We ran r2SCAN on CaCoC2 in #38 and found that its mean atomic volume is 12.6 Å^3/atom.
When Sr3Rh4Bi4 in I-43m is calculated with r²SCAN+rVV10, the mean Bader basin volume V_Bader of Sr is 21.1 Å^3, the mean Bader basin volume V_Bader of Rh is 22.0 Å^3 and the mean Bader basin volume V_Bader of Bi is 33.0 Å^3.
When C3H3BrN2 in #14 is calculated with r²SCAN+rVV10, the b-axis electron effective mass is 1.8 mₑ, the electron effective mass me* at 10° from the (001) normal is 3.7 mₑ and the effective mass mn* for electrons 10° away from the a axis is 17 mₑ.
When La4PdSe3 in P2/c is calculated with HSE06, the computed E_gap is 0.00 eV.